First-principles data

(110) V5W4Cr surface (P4/mmm, No. 123), 4.3 Å film | PET-OMat-S (machine-learned potential) | surface energy γ: 2.77 J/m²
Zr2PdAl, (110)-oriented film, about 11 Å thick, with In for the outermost Al | LDA | calculated Eg: 0.00 eV
PtNi3 (R-3m, No. 166) | PBEsol | density of states N(E) averaged over approximately EF ± 0.2 eV: 1.586 states/eV per atom | average vF: 2.696 10⁵ m/s | degree of spin polarisation around EF: -76.73 % | maximum site-projected spin moment: 0.737 μ_B
ordered Al0.75Ga0.25As (P-43m, No. 215) | LDA | bulk modulus: 74 GPa
(111) Hf2Ru6C surface (Fm-3m, No. 225), 9.1 Å film | r2SCAN | density of states N(E) averaged over approximately EF ± 0.2 eV: 1.062 states/eV per atom
(100) LuAu3 surface (Pmmn, No. 59), 9.8 Å film | BEEF-vdW (remark: doubtful: it includes the strain energy of another functional's geometry) | surface energy γ: 0.90 J/m²
(100) WMo2Al8 surface (C2/m, No. 12), 4.5 Å film | BLYP | work function Φ: 3.37 eV
(100) LaCoGe3 surface (I4mm, No. 107), 8.6 Å film | HSE06 | density of states N(E) averaged over approximately EF ± 0.2 eV: 0.436 states/eV per atom
ThPtAl (P-62m, No. 189) | r2SCAN | V/N: 21.4 A^3/atom
BaScCuSe3 (Cmcm, No. 63), chlorine replacing selenium (Cl_Se) (4-fold site), 1 in 18 | r2SCAN | a-axis length: 4.064 Å | b: 13.97 Å | cell length c: 10.22 Å | mean dopant-site bond length (CN = 4): 2.831 Å | relative change in volume per atom: 0.161 %
Ta2Te3 (P21/m, No. 11) | r2SCAN | density of states N(E) averaged over approximately EF ± 0.4 eV: 0.358 states/eV per atom
galena (lead(II) sulfide) (Fm-3m, No. 225), iridium replacing lead (Ir_Pb), 6.25% Ir | r2SCAN | a-axis length: 5.920 Å | mean dopant-site bond length (CN = 6): 2.484 Å | relative change in volume per atom: -2.685 %